Calculated properties

[LAK] monoclinic Al3 In2 Mg3 O12 Sc1 in Cm, No. 8 (remark: doubtful: it includes the strain energy of another functional's geometry): InAlMgO4–ScAlMgO4 mixing energy (R3m endmembers as reference) = 9.261 meV atom⁻¹